DFT results

A N(O) center in rutile tin dioxide (charge -1, atom: O with 3 Sn at 2.01 to 2.10 Å, 2.7 Å from the defect) was studied in r2SCAN, where its Bader charge of O (ground state) equals -1.30 e and its change in the Bader charge of O (from the perfect crystal) equals -0.01 e.
Within HSE06 on r²SCAN geometries, an O atom (bonded to 3 In and 2 Zn; 3.48 Å from the defect) at interstitial H (charge +1; as a hydroxyl; nearest metals Zn at 2.4 Å, Zn at 2.5 Å, Zn at 2.5 Å, Zn at 2.5 Å and In at 2.6 Å) in amorphous In-Zn mixed oxide with a molar In-to-Zn ratio of 1:3 (remark: such values missed their lab check; a learned potential made the glass; the sign means little, as η is near 1) is found to have a quadrupole coupling C_Q of ¹⁷O of 1.63 MHz.
oxygen interstitial (O_i) in a-In-Ga-Zn-O with In:Ga:Zn = 1:2:1 (at a site where it rests at charge 0 as a peroxide ion, with O bonded to In at 2.11 Å, Zn at 2.11 Å, and O bonded to Ga at 1.85 Å, In at 2.32 Å) was studied in HSE06 (remark: a learned potential made the glass; not checked against measurements, and a related check on crystals missed; one site in one model), where its transition level above valence band (0/-2) equals 1.52 eV.
An O atom (bonded to 3 Ga; 3.68 Å from the defect) at interstitial H (charge -1; as a hydroxyl; nearest metals Ga at 2.4 Å, Ga at 2.4 Å, Ga at 2.8 Å, Ga at 3.2 Å and Ga at 3.4 Å) in a-Ga2O3 was studied in r2SCAN (remark: not checked against measurements; a learned potential made the glass; metals trap two of the electrons, and in HSE06 such forms are almost never as stable as charge +1; includes a lasting rearrangement of the glass; without the cell's charged background, about 0.2 eV higher per unit of positive charge; with the core hole its sign may differ), where its initial-state O 1s binding-energy shift (relative to its element's mean in the defect-free film) equals -0.26 eV and its initial-state O 1s binding-energy shift (relative to the same atom without the defect) equals 0.24 eV.
interstitial H near the interface of monoclinic HfO2(001) on amorphous SiO2 (0.6 Å into the monoclinic HfO2 from interface 2, bonded to 1 O at charge +2, bonded to 1 Hf + 1 Si at charge -1, Fermi level at the VBM of monoclinic HfO2, against H2 molecules) was studied in HISS (remark: one site in one model; its depth differs with its charge; not checked against measurements), where its formation energy (charge +1) equals -3.57 eV and its formation energy (charge -1) equals 6.12 eV.
Within optB88-vdW//rev-vdW-DF2, *CHOH decomposition to *CH + *OH over the Si-terminated (021) facet of ZrSi2 (lattice constants c < a < b) (remark: not checked against measurements) is found to have a reaction energy (each species adsorbed separately) of -2.07 eV.
The initial uptake of bis(tert-butylimido)bis(dimethylamido)molybdenum after the inhibitor 3-hexyne (100 Pa; a layer with a one-molecule gap in each cell wherever it stays) on bare W(110) versus amorphous Si3N4 with 4.3 NH2 and 4.3 NH per nm² (precursor at 10 Pa) was studied in transition-state theory on optB88-vdW//r²SCAN+rVV10 (no better than guessing on published processes) (remark: r2SCAN+rVV10 missed its lab check on sticking probabilities; first steps on ideal surfaces, not a film's selectivity; one patch of a glass that a learned potential made; the limits are for a further step that takes 1 s or no time; the slab has a lower form; this approach missed its lab check on selectivity; uptake on W(110) is rough), where its lower limit of log10 of the uptake rate on W(110) over that on Si3N4 (150 °C) equals -52.7, its lower limit of log10 of the uptake rate on W(110) over that on Si3N4 (250 °C) equals -42.9, its lower limit of log10 of the uptake rate on W(110) over that on Si3N4 (350 °C) equals -36.3, its upper limit of log10 of the uptake rate on W(110) over that on Si3N4 (150 °C) equals -41.4, its upper limit of log10 of the uptake rate on W(110) over that on Si3N4 (250 °C) equals -33.7 and its upper limit of log10 of the uptake rate on W(110) over that on Si3N4 (350 °C) equals -28.5.
Within r²SCAN-D4//ωB97X-D3(BJ), the gas-phase dissociative ionization e⁻ + SiCl2(py) → SiCl(py)⁺ + Cl + 2 e⁻ (py: pyridine) (remark: not checked against measurements) is found to have a thermochemical threshold energy at 0 K of 10.08 eV.
A Cl atom (bonded to Al) of intact adsorbed AlCl3 on bare MgO(100) (coverage 0.71 per nm²) was studied in HSE06 ΔSCF on r²SCAN+rVV10 geometries (remark: its lab check passed, but had no case like this), where its core-level Cl 2p3/2 binding energy (from the vacuum level of the adsorbate-free surface, calibrated to one measured line) equals 203.72 eV.
Within r²SCAN+rVV10 on rescaled rev-vdW-DF2 geometries, a substitutional Si atom in the top layer of Ru(10-10) (remark: the same calculation in rev-vdW-DF2 missed its lab check on pure metals) is found to have a substitution energy (Si taken from solid Si, Ru returned to solid Ru) of -2.12 eV and a segregation energy (from the like site 4.6 Å deep, negative if this site is favored) of -1.76 eV.
A C atom (in C5CrO5; bonded to O and Cr, and to Ni of the surface) of reacted Cr(CO)6 (split into C5CrO5 (on Ni and Si) and CO (on Ni)) on clean NiSi(010) (Pnma setting, b the shortest axis) (at a coverage of 0.89/nm²) was studied in r²SCAN on r²SCAN+rVV10 geometries (remark: the thin slab distorts; the surface is metastable, as it has a lower form; other products may be lower), where its Bader charge of C (ground state) equals 0.80 e, its Bader charge of C (with the core hole, counting its charge) equals 0.13 e and its adsorbate's gain of Bader electrons with the core hole (which overstates the charge transfer) equals 0.98.
acid hydrolysis of the Si–O bond in the low-k organosilicate cluster model Si(CH3)2(OH)-OSiH3 by aqueous H3O⁺ (3 additional explicit H₂O, etchant at 1 mol L⁻¹, alternative pathway (direct, no adduct) rather than the lowest found) was studied in PBE0-D3(BJ)/SMD//B3LYP-D4 (remark: this method missed its lab check; probably too high, as the hydronium must stay beside the bond), where its Gibbs energy barrier at 25 °C (largest rise from the reactants or any minimum reached first) equals 105.2 kJ/mol.